First-principles data

At the PET-OMat-S (machine-learned potential) level, SrCdC2N4 (R-3m) (1 + 1 superlattice) shows an arithmetic mean of the Voigt and Reuss shear moduli of 15.40 GPa, an aggregate Young's modulus Y (VRH) of 42.92 GPa, an elastic constant C11 of 78.19 GPa, an elastic constant C12 of 44.28 GPa, an elastic constant C13 of 62.06 GPa and an elastic constant C33 of 158.5 GPa.
At the PET-MAD-S 1.6 (machine-learned potential) level, Rb2Au6Se3S (Cm) shows an arithmetic mean of the Voigt and Reuss shear moduli of 5.25 GPa, an aggregate Young's modulus Y (VRH) of 14.09 GPa, a ν_VRH of 0.343, a polycrystalline longitudinal elastic wave velocity vl of 1.683 km/s, a polycrystalline transverse sound velocity of 0.823 km/s and a Debye temperature ΘD from the average sound velocity of 89.62 K.